DFT results

beta-nickel monoaluminide by PBEsol => density 6.064 g/cm³, mean distance to the nearest neighbour 2.479 Å, lattice constant a 2.863 Å, mean distance from the Ni site to its 8 nearest neighbours 2.479 Å [lab value: density = 5.9 g/cm³ (B2, approximate), a = 2.887 Å (B2)]
CdHgZn2Te4 [I-4] by PBEsol => volume 31 Å³ per atom